Compound  Symmetry  System  Method  Remark  Result
Ru(10-10) with 6.5 Cl/nm² on the terrace  -  etch step *RuO2Cl + *Cl → RuO2Cl2(g) (the Ru is an adatom, and takes Cl from the terrace), 0.92 nm^2 surface supercell  rev-vdW-DF2//r2SCAN+rVV10  not checked against measurements; its electronic state is in doubt; r2SCAN+rVV10's magnetism here may be an artefact; the product is barely a minimum  energy of reaction to the adsorbed products, desorption energy not included 0.76 eV; reaction energy of the product desorption step 4.74 eV
the reaction SiCl2* → SiCl* + Cl* on Si-terminated Mo3Si(110) precovered with 8.9 C per nm²  -  1.35 nm² cell  r2SCAN+rVV10//rev-vdW-DF2  the same calculation in rev-vdW-DF2 missed its lab check on clean surfaces' barriers; the surface itself rearranges; the layer rearranges into a higher form than its reference, and a lower one may exist; the saddle has no imaginary mode on a rigid slab; may include a further rebuilding of the surface  E_a of the reverse step, with the products adsorbed apart as the reference 0.79 eV
regular As-As bond near the Al₂O₃/As-terminated GaAs(001) interface  -  1.0 Å into the GaAs from interface 1, the upper As-terminated (001) face of GaAs against Al2O3, total charge 0, reaction: As-As + NH3 → As-NH2 + H-As  RPBE  one path at one site in one model; the products have a lower arrangement; not checked against measurements  reverse barrier 0.04 eV; reaction energy, ΔE 1.70 eV
nickel monosilicide  Pnma  random substitution of silicon by tin, defect-to-lattice-site ratio 6.2:100, corresponding to 12% of the silicon positions  PBEsol  -  root mean square deviation (RMSD) of atomic positions from the lattice sites 0.13 Å; maximum principal strain of any cell against the equal-volume ideal crystal, uncertainty up to 2 percentage points 1.1 %
wurtzite ZnO(10-10) fluorinated to 11.9 F/nm²  -  O atom (in C5H7O2; bonded to C, and to 2 Zn of the surface) of reacted acetylacetone (enol) (split into C5H7O2 (on Zn) and H (on O)), coverage = 0.75/nm2  PBEsol ΔSCF on r2SCAN+rVV10 geometries  its lab check passed, but had no case like this; the surface is metastable, as it has a lower form; other products may be lower  binding energy E_b of the oxygen 1s level with respect to the vacuum level of the surface without adsorbates (calibrated to one measured line) 538.03 eV; oxygen 1s core-electron binding energy shift (ΔCEBE) from the same level in the substrate 0.84 eV
intermediate (IM) on the aqueous-phase pathway for Zn–Te bond breaking by HCl in the Zn(OH)(H₂O)₂-TeH cluster model of ZnTe  -  3 further explicit waters, etchant at 1 mol/L, its parts already together, a path on which the metal first binds the new group; at this point: with the bond whole and a new group other than water on the metal  ωB97M-V/SMD//B3LYP-D4  -  Wiberg index of the scissile Zn–Te bond to the leaving group 0.41; IAO partial charge of the central Zn 1.39 e; IAO charge on the leaving Te -0.63 e; bond order (Wiberg) of the new Zn–Cl linkage 0.22
bilayer of GaSe-type Ga2SSe (S-Ga-Ga-Se from the bottom) on SnS2 in AbC CaaC stacking  -  stacking listed bottom to top, anions in uppercase, layers strained to a common in-plane lattice constant  HSE06-D3(BJ) on r2SCAN+rVV10 geometries  not checked against measurements  electrostatic potential step Δφ across the slab (vacuum above minus below) 222.3 mV
3C-silicon carbide  F-43m  Mg substitutional on Si (Mg_{Si}), 3C polytype, charge -1, spin 1/2, about C3v symmetry, nucleus: Si with 4 C at 1.86 to 1.89 Å, 1.86 Å from the atom with the most spin, mean of 3 alike  PBEsol on HSE06 geometries  -  Voronoi atomic spin population ρ 0.008 electrons
reaction cyclo[CH2CHCHCHCHCH]* → C6H6* + H* on Si/Ti-terminated Ti5Si3(0001)  -  -  rev-vdW-DF2  this method missed its lab check; the program warned about an electronic state  barrier height from the adsorbed reactant to the transition state 0.62 eV
substitutional zinc (Zn_Hf) near the interface in an amorphous HfO₂-on-InGaZn₄O₇ stack, both layers amorphous  -  5.9 Å from interface 1 in a-HfO₂, coordinated by 6 O  HISS  one site in one model; a metastable level in HSE06; includes a wider rearrangement of the stack; involves a charge at which the stack's own anions bond to each other; not converged with the cell's size; the same calculation in HSE06 missed its lab check  0/-1 trap level above the valence band edge of amorphous InGaZn₄O₇ 2.61 eV
amorphous InGaZnO₄ with 6.9 OH/nm²  -  band of the O-H stretch of OH bonded to Ga (one mode per cell) at the reacting site before the step O-H* + O-ZnEt* → (O)2Zn* + C2H6 (earlier: ZnEt2 binds at O-H and loses Et as C2H6), supercell cross-section 1.2 nm²  PBEsol  not checked against measurements; one small patch, and a learned potential made the glass; rough, from few k-points  total in-plane IR intensity per cell (both components added) 15 km/mol
cubic indium sesquioxide  -  B substitutional on In (B_{In}), C2-symmetry indium site, net defect charge +2, boron relaxes away from the substitutional position  PBEsol (partly with r2SCAN force constants) + T-matrix  not checked against measurements; the defect's scattering is probably a little low; a charged defect's resonance can depend on the cell's size  minimum resonant phonon-scattering frequency, sharp or broad, from the phase shifts δ(ω) 2.7 THz
rutile tin(IV) oxide  P42/mnm  rhenium substituting for tin, charge +2, spin 1/2, about D2h symmetry, nucleus: O with 1 Re at 1.94 Å and 2 Sn at 2.14 to 2.17 Å, 1.94 Å from the atom with the most spin, mean of 4 alike  r2SCAN on HSE06 geometries  in a test radical the isotropic part was over 25% off the all-electron value  a_iso(¹⁷O) -6.37 MHz; anisotropic ¹⁷O hyperfine coupling constant b (A∥ = a + 2b) -5.34 MHz
clean (111) surface of iridium  -  N atom (in C8H24N4Ta; bonded to 2 C and Ta; one of 2 alike) of the adsorbed product of the step Ta(NMe2)5 → Ta(NMe2)4* + NMe2*, coverage = 0.98/nm2  PBEsol ΔSCF on r2SCAN+rVV10 geometries  its lab check passed, but had no case like this; the product may have lower forms; a charge-transfer final state, so the main line may lie higher  binding energy of the N 1s photoemission line (zero at the Fermi level, calibrated using one measured line) 398.10 eV
the gas-phase ligand exchange Ti(N(CH3)2)4 + BCl3 → Ti(N(CH3)2)3Cl + BCl2N(CH3)2  -  -  PBE0-D3(BJ)//ωB97X-D3(BJ)  not checked against measurements  H(TS) − H(separated reactants) at 298 K on the singlet (S = 0) surface -114.9 kJ mol⁻¹
splitting of AlH(CH₃)₂Cl* into AlH(CH₃)Cl* and CH₃* on the NiAl(100) surface with aluminum as the outermost layer  -  -  harmonic transition-state theory on r2SCAN+rVV10//rev-vdW-DF2  the same calculation in rev-vdW-DF2 missed its lab check on barriers; the path may not begin at the reactant's pose; no saddle, as the path falls straight to the products  log10(k_rev/s⁻¹) at 300 °C, per site at unit coverages 6.9
aqueous conversion of [TeF3(OH)2]⁻ (distorted square pyramidal, singlet) to [TeOF3]⁻ (seesaw, singlet)  -  equation balanced using liquid H2O  PBE0-D3(BJ)/SMD//B3LYP-D4 with no outer waters  not checked against measurements  standard Gibbs energy change (ΔG°, 25 °C) 2.5 kJ mol⁻¹
WC  P-6m2  WC-type structure, under a constant hydrostatic pressure of 8 GPa, in tension along [0001], other stresses relaxed, stress and strain counted from the hydrostatic state  r2SCAN  not checked against measurements; approximate; only a few wavevectors were tested  critical true stress σ_c (phonon instability occurs first) 90.8 GPa; critical engineering tensile strain ε_c for the first lattice instability 13.1 %
aqueous cleavage of the Ge-Si bond of Ge(OH)2-Si on an edge of a ten-atom cage cut from silicon and capped with H, as on a (100) face, with Si elsewhere (a cluster model of SiGe) by HF  -  3 further explicit waters, etchant at 1 mol/L, a second alternative to the lowest path found, direct path with no adduct  PBE0-D3(BJ)/SMD//B3LYP-D4  this method missed its lab check; ωB97M-V's barriers for Ge and SiGe are far above those from measured etch rates  Δ‡G at 25 °C (greatest increase from the reactants or any preceding local minimum) 135.2 kJ mol⁻¹
a-In-Zn-O (cation ratio In:Zn = 1:5)  -  In atom (bonded to 5 O; 3.69 Å from the defect) at an O vacancy holding one H (charge -1; as H on metal; the missing O was bonded to 2 In and 2 Zn; nearest metals Zn at 1.8 Å, In at 2.3 Å, In at 2.4 Å, Zn at 2.7 Å and Zn at 3.6 Å)  LAK on r2SCAN geometries  such values missed their lab check, which had only other elements; a learned potential made the glass; it may ionize in a larger cell; metals trap two of the electrons, and in HSE06 such forms are almost never as stable as charge +1  ¹¹⁵In quadrupole coupling C_Q (eQV_zz/h) 337 MHz
wurtzite AlN  P63mc  Be on Al's site, charge 0, spin 1/2, about C3v symmetry, nucleus: Al with 4 N at 1.89 to 1.91 Å, 4.97 Å from the atom with the most spin, mean of 3 alike  DD-PBE0 on HSE06 geometries  the isotropic part lacks core polarization  ²⁷Al Fermi contact coupling A_iso 1.77 MHz; ²⁷Al anisotropic hyperfine constant b (A∥ = a + 2b) 0.75 MHz
sinoite (disilicon dinitride oxide)  -  vanadium substitutional on Si, defect charge of +1  r2SCAN  -  net Bader charge of one oxygen atom located 3.3 Å from the centre of the defect -1.64 e; net Bader charge of one nitrogen atom located 3.5 Å from the centre of the defect -2.30 e
hafnon (hafnium orthosilicate)  -  N substitutional on O (N_{O}), net magnetization 1 μB (q = +4), 2 μB (q = +3)  r2SCAN  it has rearranged away from the named sites; the same atoms are lower as another defect; one charge is never the lowest (negative U); the spin is unsure; such values missed their lab check  E_rel (q = +3, from the q = +4 geometry) 0.47 eV
Y impurity at the fcc-Cu Σ13(320)[001] STGB  -  Cu substitutional site, 1.3 Å off the boundary plane, 1 solute/0.69 nm²  r2SCAN  this method missed its lab check  solute binding energy relative to a substitutional site in bulk Cu, negative if bound -0.66 eV
interstitial O in a TiN(001)/m-HfO₂(010)/TiN(001) stack with an excess of 7.5 O per nm²  -  in monoclinic HfO₂, 8.1 Å from the outermost electrode plane at interface 1, 9.4×10¹³ cm⁻²  r2SCAN  one site in one model; a lone defect's would differ; only one void was searched; not checked against measurements  E_form (E_F = electrode Fermi level, μ referenced to molecular O₂) -0.14 eV
neutral Al–Sb bond hydrolysis in Al(OH)₂(H₂O)–SbH₂ (AlSb cluster model) in water  -  pure-water hydrolysis, 3 explicit water molecules added  r2SCAN-D4/SMD//B3LYP-D4  this method missed its lab check; includes the metal's uptake of water; the metal may hold too few waters  ΔG of TS2 vs. separated reactants (H transfer, 25 °C) -19.1 kJ mol⁻¹
Mo(NH₂)I₂_ads + H_ads → Mo(NH₂)I_ads + HI_ads on Mo₂N(001) (β phase, Mo/N-terminated)  -  -  rev-vdW-DF2  this method missed its lab check; the program warned about an electronic state; no saddle, and the path may rise further  energy of the highest point on the proposed path relative to the reactants adsorbed separately 1.94 eV
I/Si(100)-(2×1) with I-Si-Si-I dimers  -  etch step (*Si)2(*SiI)SiI + NH3(g) → (*Si)2(*SiI)Si(NH2) + HI(g) (NH3 replacing I), supercell cross-section 1.18 nm²  r2SCAN+rVV10  not checked against measurements; includes the strain of a crowded layer  pre-reaction adsorption energy (negative = favorable) -0.15 eV; ΔE (separated reactants → separated products) 0.23 eV; ΔE_rxn from isolated reactants to adsorbed products (before desorption) -0.05 eV; energy required to desorb the volatile reaction product 0.28 eV
monoclinic zirconium oxide  -  C substitutional on O (C_{O}), oxygen site having 3 zirconium neighbours, mean distance 2.09 Å, excess of spin-up over spin-down worth 2 μB at charge +2 and 1 μB at charge +1, charge +1 relaxed to a metastable form  HSE06  one charge is never the lowest (negative U); the spin is unsure; the host also self-traps holes; such values missed their lab check  emission bandwidth at 0 K for hole capture by a center of charge +1 0.55 eV
AlAs  F-43m  O on As's site at the Al core of the 30° Shockley partial, Burgers vector 1/6⟨112⟩, line along ⟨110⟩, glide plane (111), core structure: glide set, with its core atoms paired along the line, one defect per 16.1 Å of line  r2SCAN  not checked against measurements; includes the potential of a charged line, which depends on the cell  +1/-1 charge-state transition energy at the dislocation core, referenced to the bulk valence band edge 1.24 eV
InGaZnO4 (R3m) with P on 11.1% of the Zn sites (1.4×10²¹ cm⁻³)  -  crystal with Ga and Zn in separate layers, periodic array of neutral dopants, at the undoped r2SCAN lattice, site symmetry m, no spin-orbit coupling  TASK on r2SCAN geometries  not checked against measurements; the host is distorted throughout the cell; another form is close in energy, and other methods may prefer it  Fermi level position above the CBM (pristine host, same electron density, compensating jellium) 1.262 eV
scandium trialuminide  Pm-3m  L12, pulled along [211], free to relax laterally and in shear  RPBE  -  Cauchy stress at 1% tensile strain 1.60 GPa; Cauchy stress at 2.5% tensile strain 3.72 GPa; Cauchy stress at 5% tensile strain 6.57 GPa; Cauchy stress at 7.5% tensile strain 8.40 GPa; Cauchy stress at 10% tensile strain 9.31 GPa; Cauchy stress at 12.5% tensile strain 10.3 GPa